{"formula": "KGaPo2", "sg": "I4/mcm, tetragonal", "case": "(101) surface, film thickness 8.2 Å", "xc": "HISS", "electron affinity (EA) [eV]": 3.23}
{"formula": "ZrMoS2Te2", "sg": "Cm, monoclinic", "case": "Ta(Zr), doped with 16.7% tantalum", "xc": "rev-vdW-DF2", "density of electronic states g(E) within roughly 0.4 eV on either side of the Fermi level [states/eV per atom]": 0.631}
{"formula": "YCo2Zn", "sg": "R3m", "xc": "PBEsol+DMFT", "largest screened d-shell local moment in the paramagnetic phase [μB]": 0.520, "largest instantaneous d-shell moment m_inst [μB]": 1.474, "quasiparticle mass enhancement": 1.791}
{"formula": "NbFePd14 intermetallic", "sg": "P4/mmm, tetragonal", "xc": "HSE12s", "remark": "doubtful: the cells may be in different spin or electronic states, so their differences needn't come from the stated change", "density of electronic states g(E) within roughly 0.4 eV on either side of the Fermi level [states/eV per atom]": 0.520, "near-EF spin polarization [%]": -30.60, "highest spin moment of any atom [μB]": 4.061}
{"formula": "Ga3Al3P4As2", "sg": "P-4m2", "case": "Hg substituting for Ga (next to 4 As), 1 in 12", "xc": "r²SCAN+rVV10", "substitution energy [eV]": 1.90}
{"formula": "Sc4HfNi5", "sg": "P4/mmm", "case": "(101) surface, 9.2 Å film", "xc": "DFT (PBEsol)", "work function φ [eV]": 3.78}
{"formula": "KRh2P2", "sg": "I4/mmm", "case": "(100) surface, 5.8 Å film", "xc": "r²SCAN+D3(BJ)-ATM", "density of electronic states g(E) within roughly 0.2 eV on either side of the Fermi level [states/eV per atom]": 0.673}
{"formula": "Ir2CoAl4 intermetallic", "sg": "R-3m, rhombohedral", "xc": "r²SCAN+rVV10", "volume [A^3/atom]": 14.2}